First-principles data

## Cs3 In1 O3 (space group P2_1/c, No. 14)
r²SCAN results
calculated energy gap: 2.78 eV